| crystal | space group | system | theory | remark | result |
|---|---|---|---|---|---|
| ordered Si0.5Sn0.5 | Cm | biaxially strained by +2% in the (010) plane | PET-OMAD-S (machine-learned potential) | - | strain energy per atom 6.656 meV per atom; average in-plane stress (tensile positive) 1.997 GPa |
| ordered W0.5Mo0.5Te2 | P-6m2 | +1.6% axial strain in the [1-100] direction | rVV10 | - | strain energy per atom 2.174 meV per atom; uniaxial normal stress (compression negative) 1.638 GPa |
| SSiZr | P4/nmm | biaxially strained by +2.4% in the (001) plane | r2SCAN | - | strain energy per atom 17.12 meV per atom; average in-plane stress (tensile positive) 6.476 GPa |
| Ba4O12PbSnZr2 | I4/mmm | [110]–[001] shear strain: +3.38% | PBEsol | - | strain energy per atom 4.168 meV per atom; shear component of the stress tensor 2.690 GPa |
| MoNb2W2 | I4/mmm | biaxially strained by +3% in the (001) plane | PET-OMat-S (machine-learned potential) | - | strain energy per atom 36.25 meV per atom; average in-plane stress (tensile positive) 11.21 GPa |
| Ta4NbC5 | I4/mmm | +2.4% shear strain between [001] and [110] | PET-OMat-S (machine-learned potential) | - | strain energy per atom 2.711 meV per atom; shear component of the stress tensor 3.275 GPa |
| ordered Sn0.0625Ge0.1875Si0.75 | Cm | biaxially strained by +0.8% in the (100) plane | PET-MAD-S 1.6 (machine-learned potential) | - | strain energy per atom 1.260 meV per atom; average in-plane stress (tensile positive) 1.185 GPa |
| Br2La | - | two-dimensional crystal, ε_biax = +4% in plane | MACE-MPA-0 (machine-learned potential) | - | strain energy per atom 15.55 meV per atom; average in-plane stress (tensile positive) 1.209 N/m |
| HfMoSi | Pnma | biaxially strained by +3% in the (001) plane | SevenNet-l3i5 (machine-learned potential) | - | strain energy per atom 18.32 meV per atom; average in-plane stress (tensile positive) 5.471 GPa |
| NbSe3TeTi | P3m1 | biaxially strained by +0.75% in the (0001) plane | r2SCAN+rVV10 | - | strain energy per atom 1.210 meV per atom; average in-plane stress (tensile positive) 1.219 GPa |
| Al2N3Sc | P3m1 | biaxially strained by -1% in the (0001) plane | PBEsol | - | strain energy per atom 2.948 meV per atom; average in-plane stress (tensile positive) -3.926 GPa |
| AgF6PdRb2 | I4/mmm | -1% axial strain in the [001] direction | PET-MAD-S 1.6 (machine-learned potential) | - | strain energy per atom 0.439 meV per atom; uniaxial normal stress (compression negative) -0.893 GPa |
| ordered MoS0.5Se1.5 | - | two-dimensional crystal, uniaxial strain εyy = -1%, y in-plane and ⊥ shortest lattice vector | PET-MAD-S 1.6 (machine-learned potential) | - | strain energy per atom 1.078 meV per atom; uniaxial stress (tension positive) -1.087 N/m |
| CuMg6Sn | Amm2 | +3% biaxial strain parallel to (001), zero out-of-plane strain | CHGNet 0.3.0 (machine-learned potential) | - | strain energy per atom 8.588 meV per atom; average in-plane stress (tensile positive) 2.078 GPa |
| wurtzite GaN | P6_3mc | +1% biaxial strain parallel to (0001), zero out-of-plane strain | PBEsol | - | strain energy per atom 3.141 meV per atom; average in-plane stress (tensile positive) 4.524 GPa |
| Cd4SSe2Te | Pm | biaxially strained by +1.5% in the (010) plane | Stillinger-Weber (force field) | - | strain energy per atom 3.990 meV per atom; average in-plane stress (tensile positive) 1.463 GPa |
| TiSi2O6 | C222 | -0.75% biaxial strain in the (100) plane | rigid-ion Morse (force field) | - | strain energy per atom 0.940 meV per atom; average in-plane stress (tensile positive) -1.296 GPa |
| M'-YTaO4 | P2/c | -2% uniaxial strain along [001] | PBEsol | - | strain energy per atom 3.820 meV per atom; uniaxial normal stress (compression negative) -4.814 GPa |
| AlAsGaP | Pmm2 | biaxially strained by -0.5% in the (001) plane | PBEsol | - | strain energy per atom 0.452 meV per atom; average in-plane stress (tensile positive) -0.622 GPa |
| Bi2Te3 | R-3m | biaxially strained by -1.5% in the (0001) plane | PET-OMat-S+D3(BJ) (machine-learned potential) | - | strain energy per atom 2.205 meV per atom; average in-plane stress (tensile positive) -0.715 GPa |
| alpha-Ti | P6_3/mmc | biaxially strained by +0.8% in the (0001) plane | MEAM (force field) | - | strain energy per atom 1.302 meV per atom; average in-plane stress (tensile positive) 1.457 GPa |
| CdMoO6Se | - | two-dimensional crystal, ε_biax = +1.5% in plane | LDA | - | strain energy per atom 2.903 meV per atom; average in-plane stress (tensile positive) 2.008 N/m |
| delta′-NTi2 | - | biaxially strained by -3% in the (001) plane | optB88-vdW | doubtful: it includes the strain energy of another functional's geometry | strain energy per atom 65.27 meV per atom |
| C6Ta5Ti | Cmmm | +0.75% axial strain in the [100] direction | PET-MAD-S 1.6 (machine-learned potential) | - | strain energy per atom 1.109 meV per atom; uniaxial normal stress (compression negative) 4.259 GPa |
| CoNi2PtSi4 | P2_1/m | biaxially strained by +0.8% in the (001) plane | SevenNet-0 (machine-learned potential) | - | strain energy per atom 0.924 meV per atom; average in-plane stress (tensile positive) 1.437 GPa |
| Co3Fe2Ni3 | P-4m2 | +2.25% biaxial strain parallel to (001), zero out-of-plane strain | MACE-MPA-0 (machine-learned potential) | - | strain energy per atom 12.49 meV per atom; average in-plane stress (tensile positive) 7.686 GPa |
| Cl4F2Zr3 | - | two-dimensional crystal, uniaxial strain εyy = -0.75%, y in-plane and ⊥ shortest lattice vector | SevenNet-l3i5 (machine-learned potential) | - | strain energy per atom 0.342 meV per atom; uniaxial stress (tension positive) -0.477 N/m |
| MoO5Sn | P2_1/m | biaxially strained by -0.8% in the (001) plane | rev-vdW-DF2 | - | strain energy per atom 1.471 meV per atom; average in-plane stress (tensile positive) -2.103 GPa |
| AlAs4Ga2In | P-4m2 | -3.6% axial strain in the [100] direction | PBEsol | - | strain energy per atom 10.27 meV per atom; uniaxial normal stress (compression negative) -3.869 GPa |
| CdTiPAs | R3m | +2% biaxial strain in the (0001) plane | PBEsol | - | strain energy per atom 5.039 meV per atom; average in-plane stress (tensile positive) 1.812 GPa |
| GeO8Si2Sn | C2 | biaxially strained by -1.5% in the (001) plane | r2SCAN | - | strain energy per atom 0.847 meV per atom; average in-plane stress (tensile positive) -0.606 GPa |
| N3Nb2Ti | Immm | +2% axial strain in the [001] direction | MACE-MPA-0 (machine-learned potential) | - | strain energy per atom 2.303 meV per atom; uniaxial normal stress (compression negative) 3.567 GPa |